ordered Mg0.75Cd0.25Te (P-43m), Rh_Mg defect, ordered alloy, elemental reference states for all atomic chemical potentials; r²SCAN+rVV10 with HSE06 band edges (remark: not checked against measurements); formation energy with the Fermi level at midgap 3.28 eV; most stable charge state with the Fermi level at midgap 0.00 e
alpha-arsenic selenide, Bi_Se defect, Wyckoff site 4e with 2 As neighbors at an average distance of 2.45 Å, chemical potentials set to those of the pure elements; r²SCAN+rVV10 with HSE06 band edges (remark: not converged with the cell's size; not checked against measurements); formation energy with the Fermi level at midgap 1.01 eV; most stable charge state with the Fermi level at midgap 0.00 e
Aurivillius-phase SrBi2Ta2O9 (Cmc21), Ir on Ta's site, with the pure elements as reservoirs; hybrid DFT (HSE06) (remark: a hybrid suits this metal reservoir poorly; not checked against measurements); formation energy with the Fermi level at midgap 8.72 eV; most stable charge state with the Fermi level at midgap 0.00 e; ΔEf(q = +4) with the Fermi energy at the VBM 5.71 eV; ΔEf(q = +1) with the Fermi energy at the VBM 7.54 eV; ΔEf(q = 0) with the Fermi energy at the VBM 8.72 eV; ΔEf(q = -1) with the Fermi energy at the VBM 10.71 eV
cubic cadmium sulphide (F-43m), Fe_i defect, each chemical potential set to the energy per atom of the pure element; rev-vdW-DF2 with HSE06 band edges (remark: a lower state may be missing; not checked against measurements); formation energy with the Fermi level at midgap 1.49 eV; most stable charge state with the Fermi level at midgap 2 e
ordered Mg0.25Zn0.75Se (P-43m), Mo_Mg defect, ordered alloy, elemental reference states for all atomic chemical potentials; r²SCAN with HSE06 band edges (remark: not checked against measurements); formation energy with the Fermi level at midgap 4.11 eV; most stable charge state with the Fermi level at midgap 1 e
ordered Ga0.875Al0.125As (F-43m, #216), bismuth substituting for aluminum, ordered structure, atoms exchanged with the bulk elements; r²SCAN with HSE06 band edges (remark: not checked against measurements); formation energy with the Fermi level at midgap 2.92 eV; most stable charge state with the Fermi level at midgap 1 e
Zn2SnO4 (P4122), Y on Sn's site, with the pure elements as reservoirs; r²SCAN with HSE06 band edges (remark: not checked against measurements); formation energy with the Fermi level at midgap -2.74 eV; most stable charge state with the Fermi level at midgap -1 e
rock-salt lead selenide, O_i defect, each chemical potential set to the energy per atom of the pure element; r²SCAN+rVV10 with HSE06 band edges (remark: a lower state may be missing; not checked against measurements); formation energy with the Fermi level at midgap -0.65 eV; most stable charge state with the Fermi level at midgap -2 e
ordered Mg0.5Zn0.5Se (P-4m2), Br_Se defect, ordered alloy, elemental reference states for all atomic chemical potentials; rev-vdW-DF2 with HSE06 band edges (remark: not checked against measurements); formation energy with the Fermi level at midgap 0.00 eV; most stable charge state with the Fermi level at midgap 1 e
wurtzite CdSe (P63mc), I on Se's site, with the pure elements as reservoirs; rev-vdW-DF2 with HSE06 band edges (remark: not converged with the cell's size; not checked against measurements); formation energy with the Fermi level at midgap 0.08 eV; most stable charge state with the Fermi level at midgap 1 e
ordered In0.5Al0.5P (P-4m2), Mn_In defect, each chemical potential set to the energy per atom of the pure element; r²SCAN with HSE06 band edges (remark: not checked against measurements); formation energy with the Fermi level at midgap 0.14 eV; most stable charge state with the Fermi level at midgap -1 e
ordered In0.25Al0.75As (P-43m), Ar_i defect, ordered alloy, elemental reference states for all atomic chemical potentials; r²SCAN with HSE06 band edges (remark: a lower state may be missing; not checked against measurements); formation energy with the Fermi level at midgap 4.31 eV; most stable charge state with the Fermi level at midgap 0.00 e
zinc-blende CdTe (F-43m), N on Te's site, with the pure elements as reservoirs; rev-vdW-DF2 with HSE06 band edges (remark: not checked against measurements); formation energy with the Fermi level at midgap 2.53 eV; most stable charge state with the Fermi level at midgap -1 e
ordered ZnSe0.25S0.75 (P-43m), Sc_Zn defect, ordered alloy, elemental reference states for all atomic chemical potentials; rev-vdW-DF2 with HSE06 band edges (remark: not checked against measurements); formation energy with the Fermi level at midgap -1.64 eV; most stable charge state with the Fermi level at midgap 1 e
argutite (germania), Si_O defect, each chemical potential set to the energy per atom of the pure element; r²SCAN with HSE06 band edges (remark: an unsure finite-size correction; not checked against measurements); formation energy with the Fermi level at midgap 3.86 eV; most stable charge state with the Fermi level at midgap 4 e
ferroelectric lithium niobate, Pb_Nb defect, each chemical potential set to the energy per atom of the pure element; r²SCAN with HSE06 band edges (remark: not checked against measurements); formation energy with the Fermi level at midgap 7.91 eV; most stable charge state with the Fermi level at midgap -1 e